formula; space group; functional; mean bond length between the Se site and its 2 nearest neighbours [Å]
Ta3VSe10; Cm; PBEsol; 2.459